We ran DD-PBE0 on r2SCAN geometries on interstitial Ag in amorphous As$_{2}$Se$_{3}$ (charge 0, mean over cells) (remark: not checked against measurements; a learned potential made the glass; charge or spin leaves the guest in some cells; the guest binds to a flaw of the glass in some cells) and found that its energy barrier to migrate 10 Å from the most stable site is 0.62 eV.
When an extra Al atom in amorphous Al3O3N (charge +3, mean over cells) is calculated with HSE06 on r2SCAN geometries (remark: not checked against measurements; a learned potential made the glass; a lower path may be missing), the energy barrier to migrate 10 Å from the most stable site is 2.94 eV.
When an interstitial ruthenium impurity in amorphous hydrogenated carbon (a-C:H, 36% H) (charge 0, mean over cells) is calculated with DD-PBE0 on r2SCAN geometries (remark: not checked against measurements; the glass is a bond-switching model; a saddle is unconfirmed), the energy barrier to migrate 10 Å from the most stable site is 3.73 eV.
When an extra K atom in hydrogenated amorphous silicon, with 10% H (charge +1, mean over cells) is calculated with r2SCAN+rVV10 on r2SCAN geometries (remark: not checked against measurements; a learned potential made the glass; charge or spin leaves the guest in some cells; a saddle is unconfirmed; a lower path may be missing), the energy barrier to migrate 10 Å from the most stable site is 3.57 eV.
When an extra Li atom in organosilicate glass (SiCOH) with CH2 as a quarter of its bridges (charge +1, mean over cells) is calculated with HSE06 on r2SCAN geometries (remark: not checked against measurements; the glass is a bond-switching model), the energy barrier to migrate 10 Å from the most stable site is 0.68 eV.
We ran r2SCAN+rVV10 on r2SCAN geometries on an extra Ga atom in hydrogenated amorphous carbon (a-C:H) with 36% H (charge 0, mean over cells) (remark: not checked against measurements; the glass is a bond-switching model; charge or spin leaves the guest in some cells; a lower path may be missing) and found that its energy barrier to migrate 10 Å from the most stable site is 2.45 eV.
When interstitial Cu in amorphous La$_{2}$Hf$_{2}$O$_{7}$ (charge 0, mean over cells) is calculated with PBEsol on r2SCAN geometries (remark: not checked against measurements; a learned potential made the glass; charge or spin leaves the guest in some cells), the energy barrier to migrate 10 Å from the most stable site is 1.33 eV.
We ran HSE06 on r2SCAN geometries on K dissolved interstitially in amorphous silicon nitride SiN:H with 20% H (charge +1, mean over cells) (remark: not checked against measurements; the glass is a bond-switching model; the guest binds to a flaw of the glass in some cells) and found that its energy barrier to migrate 10 Å from the most stable site is 1.93 eV.
We ran PBEsol on r2SCAN geometries on interstitial Sb in amorphous InGaZnO$_{4}$ (charge +5, mean over cells) (remark: not checked against measurements; a learned potential made the glass; a saddle is unconfirmed; a lower path may be missing) and found that its energy barrier to migrate 10 Å from the most stable site is 5.01 eV.
When an extra Na atom in amorphous TiO2 (charge +1, mean over cells) is calculated with r2SCAN+rVV10 on r2SCAN geometries (remark: not checked against measurements; a learned potential made the glass), the energy barrier to migrate 10 Å from the most stable site is 2.52 eV.
We ran PBEsol on r2SCAN geometries on a single Mo impurity atom in H-free SiOC glass with 9% C (charge 0, mean over cells) (remark: not checked against measurements; the glass is a bond-switching model) and found that its energy barrier to migrate 10 Å from the most stable site is 2.91 eV.
When interstitial Al in amorphous Ta$_{3}$N$_{5}$ (charge +3, mean over cells) is calculated with r2SCAN+rVV10 on r2SCAN geometries (remark: not checked against measurements; a learned potential made the glass; a lower path may be missing), the energy barrier to migrate 10 Å from the most stable site is 3.34 eV.
When an extra Al atom in amorphous SrTiO3 (charge +3, mean over cells) is calculated with r2SCAN+rVV10 on r2SCAN geometries (remark: not checked against measurements; a learned potential made the glass; a lower path may be missing), the energy barrier to migrate 10 Å from the most stable site is 2.94 eV.
We ran HSE06 on r2SCAN geometries on interstitial Mo in amorphous HfSiO$_{4}$ (charge +2, mean over cells) (remark: not checked against measurements; a learned potential made the glass) and found that its energy barrier to migrate 10 Å from the most stable site is 2.48 eV.
We ran PBEsol on r2SCAN geometries on a single Li interstitial in amorphous sp² BN (charge +1, mean over cells) (remark: not checked against measurements; the glass is a bond-switching model) and found that its energy barrier to migrate 10 Å from the most stable site is 1.27 eV.
We ran PBEsol on r2SCAN geometries on an extra K atom in amorphous La2Si2O7 (charge +1, mean over cells) (remark: not checked against measurements; a learned potential made the glass) and found that its energy barrier to migrate 10 Å from the most stable site is 1.66 eV.
We ran DD-PBE0 on r2SCAN geometries on an extra Ga atom in amorphous Si2N2O (charge +1, mean over cells) (remark: not checked against measurements; a learned potential made the glass; the guest binds to a flaw of the glass in some cells) and found that its energy barrier to migrate 10 Å from the most stable site is 3.06 eV.
We ran r2SCAN+rVV10 on r2SCAN geometries on interstitial Pb in amorphous InGaZnO$_{4}$ (charge +2, mean over cells) (remark: not checked against measurements; a learned potential made the glass; a lower path may be missing) and found that its energy barrier to migrate 10 Å from the most stable site is 2.90 eV.
We ran r2SCAN+rVV10 on r2SCAN geometries on an extra Pb atom in porous organosilicate dielectric (SiCOH) with 2 CH3 : 3 Si (charge +1, mean over cells) (remark: not checked against measurements; the glass is a bond-switching model; a saddle is unconfirmed) and found that its energy barrier to migrate 10 Å from the most stable site is 0.78 eV.
We ran DD-PBE0 on r2SCAN geometries on interstitial Mo in amorphous InGaZnO$_{4}$ (charge +5, mean over cells) (remark: not checked against measurements; a learned potential made the glass; charge or spin leaves the guest in some cells; an electronic state is unsure; a saddle is unconfirmed; a lower path may be missing) and found that its energy barrier to migrate 10 Å from the most stable site is 6.88 eV.
When interstitial Al in amorphous CaMgSi$_{2}$O$_{6}$ (charge +3, mean over cells) is calculated with PBEsol on r2SCAN geometries (remark: not checked against measurements; a learned potential made the glass; a lower path may be missing), the energy barrier to migrate 10 Å from the most stable site is 3.75 eV.
When an extra Rb atom in organosilicate glass (SiCOH) with two methyl groups to three Si (charge +1, mean over cells) is calculated with DFT (r2SCAN) (remark: not checked against measurements; the glass is a bond-switching model), the energy barrier to migrate 10 Å from the most stable site is 0.85 eV.
When an extra Cu atom in amorphous WO3 (charge +2, mean over cells) is calculated with PBEsol on r2SCAN geometries (remark: not checked against measurements; a learned potential made the glass; a lower path may be missing), the energy barrier to migrate 10 Å from the most stable site is 1.75 eV.
When Y dissolved interstitially in amorphous silicon nitride SiN:H with 20% H (charge +1, mean over cells) is calculated with PBEsol on r2SCAN geometries (remark: not checked against measurements; the glass is a bond-switching model; a lower path may be missing), the energy barrier to migrate 10 Å from the most stable site is 3.70 eV.
When one extra Ru atom in a BPSG network with three B and two P to every 14 Si (charge 0, mean over cells) is calculated with r2SCAN+rVV10 on r2SCAN geometries (remark: not checked against measurements; the glass is a bond-switching model), the energy barrier to migrate 10 Å from the most stable site is 1.84 eV.
When a single Cu interstitial in amorphous sp² BN (charge +1, mean over cells) is calculated with HSE06 on r2SCAN geometries (remark: not checked against measurements; the glass is a bond-switching model; the guest binds to a flaw of the glass in some cells; may be too low, as a lower state was found), the energy barrier to migrate 10 Å from the most stable site is 1.94 eV.
When an interstitial Na solute atom in hydrogenated amorphous silicon carbonitride SiCN:H (39% H) (charge +1, mean over cells) is calculated with HSE06 on r2SCAN geometries (remark: not checked against measurements; the glass is a bond-switching model), the energy barrier to migrate 10 Å from the most stable site is 0.86 eV.
We ran HSE06 on r2SCAN geometries on an interstitial Zn atom in a-SiOₓ (x = 1.5) (charge 0, mean over cells) (remark: not checked against measurements; the glass is a bond-switching model) and found that its energy barrier to migrate 10 Å from the most stable site is 1.39 eV.
We ran r2SCAN+rVV10 on r2SCAN geometries on interstitial Tl in amorphous SiO$_{2}$ (charge +1, mean over cells) (remark: the same calculation in r2SCAN missed its lab check; a learned potential made the glass) and found that its energy barrier to migrate 10 Å from the most stable site is 0.96 eV.
We ran DFT (r2SCAN) on an extra Ru atom in amorphous Ta3N5 (charge +2, mean over cells) (remark: not checked against measurements; a learned potential made the glass) and found that its energy barrier to migrate 10 Å from the most stable site is 3.17 eV.
We ran DD-PBE0 on r2SCAN geometries on interstitial Bi in amorphous Si$_{3}$N$_{4}$ (charge +1, mean over cells) (remark: not checked against measurements; a learned potential made the glass; the guest binds to a flaw of the glass in some cells; a lower path may be missing) and found that its energy barrier to migrate 10 Å from the most stable site is 5.50 eV.
We ran DFT (r2SCAN) on an extra Ni atom in amorphous Al2O3 (charge +1, mean over cells) (remark: not checked against measurements; a learned potential made the glass; a lower path may be missing) and found that its energy barrier to migrate 10 Å from the most stable site is 2.29 eV.